First-principles data

- UAgBr6 (P-31m, no. 162): r²SCAN+rVV10 magnitude of the spin contribution to the uranium magnetic moment in the presence of SOC 1.10 Bohr magnetons, total spin mag. moment incl. SO coupling 0.94 μB per formula unit
- Rb2PaNp2Se6 (C2/m): r²SCAN+rVV10 magnitude of the spin contribution to the protactinium magnetic moment in the presence of SOC 0.94 Bohr magnetons, magnitude of the spin contribution to the neptunium magnetic moment in the presence of SOC 3.57 Bohr magnetons, total spin mag. moment incl. SO coupling 8.68 μB per formula unit
- Au2CuF8 (P-1, no. 2): r²SCAN+U+rVV10 magnitude of the spin contribution to the copper magnetic moment in the presence of SOC 0.80 Bohr magnetons
- Ni2HgBr6 (P-31m, no. 162): r²SCAN+U+rVV10 magnitude of the spin contribution to the nickel magnetic moment in the presence of SOC 1.63 Bohr magnetons
- PuAgNaBr6 (P-31c, no. 163): r²SCAN+U magnitude of the spin contribution to the plutonium magnetic moment in the presence of SOC 3.87 Bohr magnetons, total spin mag. moment incl. SO coupling 3.87 μB per formula unit
- PuGaNa2Br6 (R3, no. 146): r²SCAN+U magnitude of the spin contribution to the plutonium magnetic moment in the presence of SOC 4.65 Bohr magnetons, total spin mag. moment incl. SO coupling 4.86 μB per formula unit
- Mn8Hf3Sc (Cm, no. 8): DFT-r2SCAN magnitude of the spin contribution to the manganese magnetic moment in the presence of SOC 3.11 Bohr magnetons, total spin mag. moment incl. SO coupling 4.67 μB per formula unit
- AuCo6La12 (Im-3, no. 204): DFT-r2SCAN magnitude of the spin contribution to the cobalt magnetic moment in the presence of SOC 0.90 Bohr magnetons, total spin mag. moment incl. SO coupling 1.00 μB per formula unit